With GGA-PBEsol, we obtain for NaK5P2 in P3m1 an enthalpy of formation of -0.2 eV/atom.
With GAM, we obtain for Ge2AlTaO6 in R-3 (R-3 order with 100% unlike pairs) (remark: doubtful: it includes the strain energy of another functional's geometry) an enthalpy of formation of -1.8 eV/atom.
With mBEEF, we obtain for Cs3RbK2Bi2 in P3m1 (remark: doubtful: it includes the strain energy of another functional's geometry) an enthalpy of formation of -0.4 eV/atom.
With GGA-PBEsol, we obtain for Lu2HfN2S2 in I4/mmm an enthalpy of formation of -1.7 eV/atom.
With MS-B86bl, we obtain for CsRbF4 in I41/amd (remark: doubtful: it includes the strain energy of another functional's geometry) an enthalpy of formation of -1.6 eV/atom.
Calculations on HfIrSi in Pnma with r²SCAN yield an enthalpy of formation of -1.2 eV/atom.
With GAM, we obtain for wurtzite GeC in P63mc an enthalpy of formation of 0.5 eV/atom.
Calculations on MoCo in Pnma with MACE-MPA-0 (machine-learned potential) yield an enthalpy of formation of 0.1 eV/atom.
Calculations on Hf4NiGaN2 in P-6m2 with r²SCAN yield an enthalpy of formation of -1.2 eV/atom.
With r²SCAN, we obtain for Ir2PtNi in Pmm2 an enthalpy of formation of 0.0 eV/atom.
Calculations on SnSiAs2 in I-42d with MS1 yield an enthalpy of formation of 0.2 eV/atom.
With HSE, we obtain for Rb3K2LiAs2 in R-3m an enthalpy of formation of -0.4 eV/atom.
Calculations on W2RhAl3 in R-3m with OFR2 (remark: doubtful: it includes the strain energy of another functional's geometry) yield an enthalpy of formation of -0.3 eV/atom.
Calculations on Mn2NiGe in P4/mmm with DFT-LDA yield an enthalpy of formation of -0.1 eV/atom.
Calculations on ReWS4 in R3m with rev-vdW-DF2 yield an enthalpy of formation of -0.7 eV/atom.
With HSE06+D3(BJ), we obtain for C6H4FN3 in Fdd2 an enthalpy of formation of 0.1 eV/atom.
Calculations on CeOF in P63/mmc with GGA-PBEsol yield an enthalpy of formation of -3.2 eV/atom.
With rev-vdW-DF2, we obtain for Ge3Te4 in R-3m an enthalpy of formation of -0.1 eV/atom.
Calculations on CdZn7O8 in P3m1 with BLYP yield an enthalpy of formation of -1.6 eV/atom.
With r²SCAN, we obtain for Fe3CoNi8 in C2/m (remark: doubtful: it includes the strain energy of another functional's geometry) an enthalpy of formation of -0.1 eV/atom.
With r²SCAN+D3(BJ), we obtain for NbSeS in Pm an enthalpy of formation of -1.1 eV/atom.
With HSE, we obtain for AgInZnSiTe4 in I-4 an enthalpy of formation of -0.2 eV/atom.
Calculations on Ba2Zn2Pb in C2/c with SOGGA (remark: doubtful: it includes the strain energy of another functional's geometry) yield an enthalpy of formation of -0.3 eV/atom.
With rVV10, we obtain for Ti2ReS3Se3 in Cm an enthalpy of formation of -0.9 eV/atom.